Simulation summary

DFT (PBE) gives a neutral Ti monovacancy (6-fold site) in Ti₂BiNaO₆ in R3, rhombohedral (30-atom supercell) a net spin moment of the cell of 2 μB and a largest spin moment on one atom of 0.764 μB.

DFT-LDA gives Ta substituting for W in WMoO6 in Pc (1 in 4) (remark: doubtful) a net spin moment of the cell of 0.410 μB and a largest spin moment on one atom of 0.040 μB.

DFT (PBE) predicts that a neutral Y vacancy in Y2ScAlN4 in R-3m (32-atom cell) (remark: doubtful: the moment doesn't fit the electron count, so bands are partly filled on this k-mesh) has a net spin moment of the cell of 1.138 μB and a largest spin moment on one atom of 0.136 μB.

r2SCAN meta-GGA gives substitutional Mn on the Cu site in chalcostibite CuSbS₂ in Pnma, orthorhombic (1/8 substitution) (remark: doubtful: the moment doesn't fit the electron count, so bands are partly filled on this k-mesh) a net spin moment of the cell of 5.103 μB and a largest spin moment on one atom of 4.121 μB.

DFT-LDA gives substitutional Bi on the Sn site in Sn₃SiGe₅C₉ in P31m, trigonal (1/6 substitution) (remark: doubtful) a net spin moment of the cell of 0.128 μB and a largest spin moment on one atom of 0.053 μB.

DFT (PBEsol) gives a neutral Si monovacancy (site 2 of 2) in ordered Hf₀.₅Zr₀.₅SiO₄ in I4̄m2, tetragonal (36-atom supercell) a net spin moment of the cell of 4 μB and a largest spin moment on one atom of 0.507 μB.

DFT (PBE) predicts that substitutional Ba on the Y site in AlYO₃ in R3̄c, rhombohedral (doped with 12.5% barium) (remark: doubtful: the moment doesn't fit the electron count, so bands are partly filled on this k-mesh) has a net spin moment of the cell of 0.779 μB and a largest spin moment on one atom of 0.093 μB.

DFT-LDA gives a neutral Ge vacancy in β-Ge3N4 in P63/m (28-atom cell) a net spin moment of the cell of 4 μB and a largest spin moment on one atom of 0.344 μB.

DFT-LDA predicts that substitutional Mg on the In site (next to 3 P and 1 Sb) in ordered InP₀.₅As₀.₂₅Sb₀.₂₅ in R3m, rhombohedral (1/16 substitution) (remark: doubtful) has a net spin moment of the cell of 0.000 μB and a largest spin moment on one atom of 0.000 μB.

r²SCAN+D3(BJ)-ATM predicts that a neutral Hf vacancy in BaSrHf2O6 in Cmmm (30-atom cell) has a net spin moment of the cell of 4 μB and a largest spin moment on one atom of 0.661 μB.

DFT (PBE) gives Ge substituting for In in ScInO3 in R32 (1 in 8) a net spin moment of the cell of 0.926 μB and a largest spin moment on one atom of 0.152 μB.

DFT (PBEsol) predicts that substitutional Sb on the Zr site in ordered SrZr₀.₅Ti₀.₅O₃ in I4/m, tetragonal (1/4 substitution) (remark: doubtful: the moment doesn't fit the electron count, so bands are partly filled on this k-mesh) has a net spin moment of the cell of 0.655 μB and a largest spin moment on one atom of 0.097 μB.

DFT (PBEsol) predicts that substitutional Ta on the vanadium site in Heusler SnCo₂V (1/8 substitution) has a net spin moment of the cell of 24.11 μB and a largest spin moment on one atom of 1.096 μB.

DFT (PBE) gives a neutral Ti monovacancy in TiMg₂SiO₆ in R3, rhombohedral (40-atom supercell) a net spin moment of the cell of 4 μB and a largest spin moment on one atom of 0.498 μB.

rev-vdW-DF2 predicts that a neutral Mo interstitial in ordered Mo₀.₅W₀.₅S₂ in P6̄m2, hexagonal (-1% biaxial strain in the (0001) plane, 24-atom supercell) (remark: doubtful) has a net spin moment of the cell of 0.343 μB and a largest spin moment on one atom of 0.169 μB.

DFT (PBE) gives a neutral Ga monovacancy in GaYO₃ in R32, rhombohedral (40-atom supercell) a net spin moment of the cell of 3.002 μB and a largest spin moment on one atom of 0.174 μB.